Computed values

Co at the Σ9 (221)[1-10] symmetric tilt grain boundary in fcc Cu, substituting for Cu, 1.3 solute atoms per nm² by r2SCAN meta-GGA (remark: the solute's site lies off the boundary plane) → Bader-analysis charge state of the cobalt solute (negative = electrons gained) 0.20 e, magnetic moment of the Co solute 1.83 μ_B